* gallium aluminum nitride (Ga2Al3N5) (space group R3m, #160): DFT (LDA) m_h* (harmonic average over directions) 0.581 mₑ
* LaSi2NbO8 (space group I-4): DFT-r2SCAN lowest ω_opt(Γ) (< 0 if imaginary) 95.70 cm⁻¹, average lattice thermal conductivity at 300 K 3.338 W m-1 K-1, phonon thermal conductivity κ_ph in the plane normal to c at 300 K 4.007 W m-1 K-1, lattice thermal conductivity κ_L along c at 300 K 1.999 W m-1 K-1, isotropic average of the lattice thermal conductivity tensor at 300 K in the absence of isotopic disorder 3.341 W m-1 K-1
* strontium arsenide (SrAs3) (space group C2/m, #12): PET-MAD-S 1.6 (machine-learned potential) lowest ω_opt(Γ) (< 0 if imaginary) 52.51 cm⁻¹
* lanthanum silver oxide (LaAgO) (space group P4/nmm, #129): HISS theoretical band gap 0.00 eV
* HfAgNiAl (space group P63mc): MACE-MPA-0 (machine-learned potential) lowest ω_opt(Γ) (< 0 if imaginary) 74.47 cm⁻¹
* Y-Co-Cu compound Y2Co2Cu (space group Immm, #71): DFT-PBEsol formation energy from the elements -0.18 eV per atom
* Hf-Mn-Au compound HfMnAu4 (space group P4/mmm, #123), at 4 GPa: MS-B86bl volume 16.9 Å³/atom
* Co-In compound Co7In (space group Fm-3m, #225), on the lattice of Rh7In: PBEsol+SOC net magnetic moment μ 1.46 μ_B/atom